Calculated properties

Calculations on Tc2WTi [F-43m] with r²SCAN yield a volume of 14.9 Å³/atom.

With TASK, we obtain for ZnAg2Cl4 [Pmn2_1] a theoretical excess of the least direct gap over the band gap in TASK of 0.00 eV.

With r²SCAN, we obtain for BaPt2B2 [Cmcm] an energy of formation of -0.56 eV/atom.

With r²SCAN+rVV10, we obtain for AgC2N3 [P3121] a lowest optical vibration of 14 cm⁻¹, a highest vibration at Γ, with the longitudinal shift of 2388 cm⁻¹, a total width of the hyperbolic ranges of 170 cm⁻¹ and a lowest polar vibration of 33 cm⁻¹.

With r²SCAN, we obtain for SnNa6As [P321] a net moment of 0.00 μB/atom.

Calculations on Mg2Rb3H7 [I4/mmm] with G0W0 with spin-orbit coupling yield a theoretical band gap of 5.84 eV.

Calculations on CdSb7As [P3m1] with r²SCAN+rVV10 yield a width of the hyperbolic range of photon energy of 0.00 eV, a chroma C* of 3, a lightness L* of 90, a redness a* of -2, a yellowness b* of -3 and a least plasma energy over polarisations of 2.30 eV.

With r²SCAN, we obtain for WHgO4 [C2/c] a theoretical Kane energy of the transition across the least direct gap of 0.27 eV.

With r²SCAN+rVV10, we obtain for RuAs [Pnma] an energy of formation of -0.32 eV/atom.

Calculations on WCa3O6 [R3] with GGA-PBEsol yield an electronic permittivity of 4.22, a lowest optical vibration at Γ of 155 cm⁻¹, a highest vibration at Γ, with the longitudinal shift of 792 cm⁻¹ and a mean frequency of the polar vibrations of 265 cm⁻¹.

With optB86b-vdW, we obtain for PdBaP [P-6m2] a net moment of 0.00 μB/atom.

With r²SCAN+rVV10, we obtain for CdTlCl3 [Pnma] a density of 5.46 g/cm³, an energy above competing phases of -30 meV/atom and a cohesive energy of 2.90 eV/atom. In the lab, CdTlCl3 (phase not stated) shows a density of 5.31 g/cm³.

Calculations on ScAlNb2N4 [P-3m1] with r²SCAN+rVV10 yield a net moment of 0.00 μB/atom.

With GGA-PBE, we obtain for AgBa2LiAs2 [P-6m2] a volume of 27.9 Å³/atom.

With GGA-PBEsol, we obtain for Na3SbSeS3 [R3m] a net moment of 0.00 μB/atom.

Calculations on Hf4CNCl4 [P2/m] with r²SCAN+rVV10, from the optical spectrum yield a plasma energy of the free electrons of 3.94 eV.

Calculations on Al3Fe6Mn3C2 [P4/mmm] with r²SCAN, from the Fermi surface yield a mean plasma frequency of 2.19 eV.

Calculations on K2TeI2Cl4 [Pnnm] with r²SCAN+rVV10 with independent particles and HSE06's gap, at long wavelengths yield a long-wave birefringence by independent particles of 0.363 and a long-wave refractive index by independent particles of 2.13.

With r²SCAN, we obtain for Pd2SbTe [P-6m2] an energy of formation of -0.40 eV/atom.

Calculations on Tl2Th [Imma] with r²SCAN yield a theoretical band gap of 0.00 eV.

With r²SCAN, we obtain for Nb2La3N6 [I4/mmm] a phonon-limited resistivity at 300 K along the best direction in r2SCAN of 38.22 μΩ cm, a ratio of the highest to the lowest resistivity by direction in r2SCAN of 62.37, a phonon-limited resistivity at 77 K by Ziman's formula in r2SCAN of 6.16 μΩ cm, a rise of the phonon-limited resistivity with temperature at 300 K in r2SCAN of 0.428 % per K, a Drude lifetime of the electrons at 300 K in r2SCAN of 10.7 fs and a plasma energy in r2SCAN of 2.84 eV.

Calculations on SnThTl2Te4 [P2/c] with r²SCAN+rVV10 yield a volume of 35.7 Å³/atom.

With r²SCAN+rVV10, we obtain for Sn2CsI5 [I4/mcm] a volume of 40.5 Å³/atom.

Calculations on RbCaI3 [R3c] with r²SCAN+rVV10 yield a net moment of 0.00 μB/atom.